Simulation summary

Calculations on GeSi6C (Amm2) (+0.75% uniaxial strain along [001]) with DFT (r2SCAN) yield an atomic volume of 17.7 Å^3/atom.
Calculations on MgInSnSb (P4mm) with DFT (r2SCAN) yield an atomic volume of 25.8 Å^3/atom.